First-principles data

## CuSiSr2 [R3m]
r2SCAN+rVV10 results
volume: 31 Å³/atom

## BaPdS2 [Cmcm]
r2SCAN+rVV10 results
volume: 25 Å³/atom

## Cu2CdSiSe3S [Pmn21], random substitutional alloy
r2SCAN results
volume: 22 Å³/atom

## Nb2PdS4Se2 [C2/m]
r2SCAN+rVV10 results
volume: 20 Å³/atom

## Y0.5Bi0.5VO4 [I41/amd], random substitutional alloy
r2SCAN results
volume: 14 Å³/atom

## La0.25Y0.75VO4 [I41/amd], random substitutional alloy
r2SCAN results
volume: 14 Å³/atom

## Pb0.233Y0.767Te [Fm-3m], random substitutional alloy
r2SCAN+rVV10 results
remark: The cell didn't keep the structure that is given, since its atoms moved up to 2.3 Å from their sites, the atoms of one kind of site moved 0.50 Å together and it was strained by 5%, so its values are those of a distorted form
volume: 32 Å³/atom

## Sr4V2O9 [P-3c1]
r2SCAN results
volume: 14 Å³/atom